DFT results

According to scalar-relativistic r2SCAN, the N–As pair (neutral atoms, isolated) (lowest state found, positive when the dipole vector (− to +) points toward As) has a dipole moment (0.125 Å apart) of 1.72 D, a dipole moment (0.15 Å apart) of -4.62 D, a dipole moment (0.2 Å apart) of -3.64 D, a dipole moment (0.25 Å apart) of -2.67 D, a dipole moment (0.3 Å apart) of -2.17 D and a dipole moment (0.35 Å apart) of 2.82 D.

At the PBE0-D3(BJ) level, gaseous RuCpEt(CO)2 shows a dipole moment of 3.17 D, a HOMO energy of -6.56 eV, a calculated HOMO-LUMO gap of 5.87 eV, a zero-point energy of 440.9 kJ/mol, a standard entropy at 298 K of 464 J/(mol K) and a harmonic wavenumber of the strongest infrared band of 2063 cm-1.

According to PBE0-D3(BJ), gaseous HfMe2 has a dipole moment of 0.01 D, a HOMO energy of -4.83 eV, a calculated HOMO-LUMO gap of 3.38 eV, a zero-point energy of 172.8 kJ/mol, a standard entropy at 298 K of 336 J/(mol K) and a harmonic wavenumber of the strongest infrared band of 1150 cm-1.

According to PBE0-D3(BJ), gaseous HfCl3(Me-amd) (Me-amd: N,N'-dimethylacetamidinato) has a dipole moment of 7.03 D, a HOMO energy of -6.98 eV, a calculated HOMO-LUMO gap of 5.48 eV, a zero-point energy of 353.8 kJ/mol, a standard entropy at 298 K of 538 J/(mol K) and a harmonic wavenumber of the strongest infrared band of 1604 cm-1.

According to scalar-relativistic r2SCAN, the Y–Sn pair (neutral atoms, isolated) (lowest state found, positive when the dipole vector (− to +) points toward Sn) has a dipole moment (0.3 Å apart) of -1.31 D, a dipole moment (0.35 Å apart) of -2.51 D, a dipole moment (0.4 Å apart) of -0.93 D, a dipole moment (0.45 Å apart) of -0.54 D, a dipole moment (0.5 Å apart) of -2.91 D and a dipole moment (0.6 Å apart) of -4.56 D.

According to PBE0-D3(BJ), gaseous LaCl3 has a dipole moment of 1.69 D, a HOMO energy of -8.90 eV, a calculated HOMO-LUMO gap of 6.33 eV, a zero-point energy of 6.7 kJ/mol, a standard entropy at 298 K of 358 J/(mol K) and a harmonic wavenumber of the strongest infrared band of 326 cm-1.

At the ωB97M-V without VV10//ωB97X-D3(BJ) level, gaseous ZnCl2(PMe3) (name: dichloro(trimethylphosphine)zinc) shows a dipole moment of 8.22 D.

At the rev-vdW-DF2 level, gaseous Co(SiF3)(CO)4 (from the crystal with space group Cmce, 4 formula units per primitive cell) shows a dipole moment of 2.62 D, a lowest harmonic wavenumber of 37 cm-1, a mean Co-C bond length of 1.787 Å and a mean Co-Si bond length of 2.250 Å.